{"formula": "isolated Si⁰–Sc⁰ atom pair", "case": "lowest electronic state found, relative to the separate atoms", "xc": "scalar-relativistic LDA", "remark": "not checked against measurements", "E_int at R = 1.6 Å [eV]": 2.805, "E_int at R = 1.8 Å [eV]": -0.785, "E_int at R = 2 Å [eV]": -2.360, "E_int at R = 2.2 Å [eV]": -2.935}
{"formula": "an isolated pair of neutral Si and W atoms", "case": "lowest electronic state found, relative to the separate atoms", "xc": "scalar-relativistic LDA", "remark": "not checked against measurements", "E_int at R = 0.6 Å [eV]": 796.8, "E_int at R = 0.7 Å [eV]": 467.1, "E_int at R = 0.8 Å [eV]": 288.5}
{"formula": "an isolated pair of neutral Sr and Sb atoms", "case": "lowest electronic state found, relative to the separate atoms", "xc": "scalar-relativistic r2SCAN", "remark": "not checked against measurements", "E_int at R = 1.3 Å [eV]": 77.74, "E_int at R = 1.4 Å [eV]": 53.75, "E_int at R = 1.5 Å [eV]": 37.14, "E_int at R = 1.6 Å [eV]": 25.68, "E_int at R = 1.8 Å [eV]": 12.22, "E_int at R = 2 Å [eV]": 5.404}
{"formula": "isolated Fe⁰–Y⁰ atom pair", "case": "lowest electronic state found, relative to the separate atoms", "xc": "scalar-relativistic PBE0", "remark": "not checked against measurements", "E_int at R = 0.6 Å [eV]": 924.9, "E_int at R = 0.7 Å [eV]": 528.8, "E_int at R = 0.8 Å [eV]": 294.1, "E_int at R = 0.9 Å [eV]": 167.8, "E_int at R = 1 Å [eV]": 98.09, "E_int at R = 1.1 Å [eV]": 57.90}
{"formula": "isolated Se⁰–I⁰ atom pair", "case": "lowest electronic state found, relative to the separate atoms", "xc": "scalar-relativistic LDA", "remark": "not checked against measurements", "E_int at R = 0.7 Å [eV]": 883.6, "E_int at R = 0.8 Å [eV]": 536.2, "E_int at R = 0.9 Å [eV]": 331.0, "E_int at R = 1 Å [eV]": 211.5, "E_int at R = 1.1 Å [eV]": 139.2, "E_int at R = 1.2 Å [eV]": 93.03}
{"formula": "isolated neutral Ta–Ta diatomic system", "case": "lowest electronic state found, relative to the separate atoms", "xc": "scalar-relativistic PBE0", "remark": "not checked against measurements; lacks spin-orbit coupling, which matters here", "E_int at R = 1.8 Å [eV]": -0.053, "E_int at R = 2 Å [eV]": -2.921}
{"formula": "isolated B⁰–La⁰ atom pair", "case": "lowest electronic state found, relative to the separate atoms", "xc": "scalar-relativistic ωB97M-V", "remark": "not checked against measurements", "E_int at R = 0.15 Å [eV]": 9261.6, "E_int at R = 0.2 Å [eV]": 5347.2, "E_int at R = 0.25 Å [eV]": 3307.0, "E_int at R = 0.3 Å [eV]": 2175.3, "E_int at R = 0.35 Å [eV]": 1511.3, "E_int at R = 0.4 Å [eV]": 1091.8}
{"formula": "an isolated pair of neutral B and Lu atoms", "case": "lowest electronic state found, relative to the separate atoms", "xc": "scalar-relativistic ωB97M-V", "remark": "not checked against measurements", "E_int at R = 1 Å [eV]": 38.99, "E_int at R = 1.1 Å [eV]": 23.68, "E_int at R = 1.2 Å [eV]": 14.66, "E_int at R = 1.3 Å [eV]": 9.250, "E_int at R = 1.4 Å [eV]": 5.853, "E_int at R = 1.5 Å [eV]": 3.620}
{"formula": "an isolated pair of neutral Te and Hf atoms", "case": "lowest electronic state found, relative to the separate atoms", "xc": "scalar-relativistic Hartree-Fock", "remark": "not checked against measurements", "E_int at R = 0.4 Å [eV]": 8206.9, "E_int at R = 0.45 Å [eV]": 5647.4, "E_int at R = 0.5 Å [eV]": 4011.9, "E_int at R = 0.6 Å [eV]": 2182.2, "E_int at R = 0.7 Å [eV]": 1250.7, "E_int at R = 0.8 Å [eV]": 740.1}
{"formula": "isolated C⁰–Ag⁰ atom pair", "case": "lowest electronic state found, relative to the separate atoms", "xc": "scalar-relativistic MP2", "remark": "not checked against measurements", "E_int at R = 0.15 Å [eV]": 9285.4, "E_int at R = 0.2 Å [eV]": 5470.3, "E_int at R = 0.25 Å [eV]": 3437.8, "E_int at R = 0.3 Å [eV]": 2248.5, "E_int at R = 0.35 Å [eV]": 1531.5, "E_int at R = 0.4 Å [eV]": 1084.9}
{"formula": "an isolated pair of neutral Ni and Hf atoms", "case": "lowest electronic state found, relative to the separate atoms", "xc": "scalar-relativistic LDA", "remark": "not checked against measurements", "E_int at R = 0.7 Å [eV]": 691.9, "E_int at R = 0.8 Å [eV]": 381.2, "E_int at R = 0.9 Å [eV]": 217.2}
{"formula": "an isolated pair of neutral N and K atoms", "case": "lowest electronic state found, relative to the separate atoms", "xc": "scalar-relativistic LDA", "remark": "not checked against measurements", "E_int at R = 0.8 Å [eV]": 69.16, "E_int at R = 0.9 Å [eV]": 38.79, "E_int at R = 1 Å [eV]": 21.91, "E_int at R = 1.1 Å [eV]": 12.55, "E_int at R = 1.2 Å [eV]": 7.336, "E_int at R = 1.3 Å [eV]": 4.371}
{"formula": "isolated F⁰–Ca⁰ atom pair", "case": "lowest electronic state found, relative to the separate atoms", "xc": "scalar-relativistic CCSD(T)", "remark": "not checked against measurements", "E_int at R = 1.5 Å [eV]": -1.715, "E_int at R = 1.6 Å [eV]": -3.494}
{"formula": "isolated Li⁰–Fe⁰ atom pair", "case": "lowest electronic state found, relative to the separate atoms", "xc": "scalar-relativistic Hartree-Fock", "remark": "not checked against measurements", "E_int at R = 0.7 Å [eV]": 67.85, "E_int at R = 0.8 Å [eV]": 42.27, "E_int at R = 0.9 Å [eV]": 26.88, "E_int at R = 1 Å [eV]": 17.69, "E_int at R = 1.1 Å [eV]": 12.25, "E_int at R = 1.2 Å [eV]": 8.971}
{"formula": "isolated Au⁰–Pb⁰ atom pair", "case": "lowest electronic state found, relative to the separate atoms", "xc": "scalar-relativistic PBE0", "remark": "not checked against measurements", "E_int at R = 0.45 Å [eV]": 8365.0, "E_int at R = 0.5 Å [eV]": 5834.1, "E_int at R = 0.6 Å [eV]": 3087.4, "E_int at R = 0.7 Å [eV]": 1755.7, "E_int at R = 0.8 Å [eV]": 1039.4, "E_int at R = 0.9 Å [eV]": 636.8}
{"formula": "isolated As⁰–Pt⁰ atom pair", "case": "lowest electronic state found, relative to the separate atoms", "xc": "scalar-relativistic LDA", "remark": "not checked against measurements; lacks spin-orbit coupling, which matters here", "E_int at R = 1.1 Å [eV]": 123.0, "E_int at R = 1.2 Å [eV]": 74.30, "E_int at R = 1.3 Å [eV]": 43.88, "E_int at R = 1.4 Å [eV]": 24.75, "E_int at R = 1.5 Å [eV]": 12.66, "E_int at R = 1.6 Å [eV]": 5.051}